Within OFR2, Nb12Fe2PdRu (Fm-3) is found to have a cell volume per atom of 16.4 Å3/atom.
The Ru_Fe defect in Fe-Co-Ni compound FeCo3Ni (R3m, No. 160) (1-in-7 replacement) was studied in r2SCAN, where its ΔE_sub equals 0.55 eV.
Within r2SCAN+SOC, the (010) surface of La3SnSb2 (Immm) (9.7 Å film) is found to have a calculated E_gap of 0.00 eV.
ordered GeS0.25Se0.75 (Pm, No. 6) was studied in rev-vdW-DF2, where its compression modulus equals 29 GPa.
Within WC, Fe5Si (P-3m1) is found to have a calculated E_gap of 0.00 eV.
A (110)-oriented surface of Ru-Cu-Al compound Ru4CuAl5 (P4/m, No. 83) (d_slab = 9.3 Å) was studied in PBEsol, where its surface formation energy equals 3.20 J m⁻².
The Zr_Y defect in yttrium aluminum silicide (Y2Al3Si2) (C2/m, No. 12) (1-in-8 replacement) was studied in r2SCAN+SOC, where its DOS near E_F (about ±0.4 eV) equals 0.261 states/eV per atom.
The Cl_S defect (4-fold site) in scandium sulfide (Sc3S4) (P-1, No. 2) (1-in-16 replacement) was studied in BEEF-vdW, where its DOS near E_F (about ±0.4 eV) equals 0.380 states/eV per atom.
Within B3LYP, In3Al3As5Sb (P3m1, No. 156) is found to have a calculated largest eigenvalue gap in the neighborhood of the Fermi level of 1.288 eV and a calculated E_LUMO − E_HOMO of 1.288 eV.
The neutral Se_i defect in lithium manganese tin selenide (Li2MnSnSe4) (I-4, No. 82) (32-atom cell, μ_i = μ_i(pure element)) was studied in r2SCAN, where its formation energy equals 1.47 eV.
Sb substituting for S (next to 2 Ac, 1 La and 3 Rb) in Rb2AcLaS4 (P2/m) (1 in 16) was studied in PBEsol, where its ΔE_sub equals 3.88 eV.
A (110)-oriented surface of La4SbSe2S (Imma, No. 74) (d_slab = 12.2 Å) was studied in HSE06, where its DOS near E_F (about ±0.2 eV) equals 0.433 states/eV per atom.
Within HSE06, calcium ruthenium rhodium silicide (Ca2RuRh3Si4) (P-4m2, No. 115) is found to have a DOS near E_F (about ±0.4 eV) of 0.278 states/eV per atom.
A (010)-oriented surface of copper iron sulfide (CuFe2S3) (Pnma, No. 62) (d_slab = 9.6 Å) was studied in PBEsol (remark: doubtful: this method may have relaxed the cell to another structure than the given one), where its DOS near E_F (about ±0.2 eV) equals 0.768 states/eV per atom.
Within TASK, Na2LaSbTe2S2 (P2/m, No. 10) (remark: doubtful) is found to have a hole effective mass (harmonic mean over directions) of 0.534 m₀.
The neutral Pt_B defect in calcium platinum boride (CaPt3B) (P-6m2, No. 187) (30-atom supercell) was studied in r2SCAN, where its DOS near E_F (about ±0.4 eV) equals 0.302 states/eV per atom.